First-principles data

Within r2SCAN+rVV10, Te4S5 (C2) is found to have a ρ_calc of 4.37 g cm⁻³, a decomposition energy ΔEd (compound minus competing phases) of 33 meV/atom and an atomisation energy per atom of 2.79 eV per atom. IrSi2 (Fm-3m) was studied in DFT-PBEsol, where its modulus of rigidity equals 28 GPa and its E equals 81 GPa.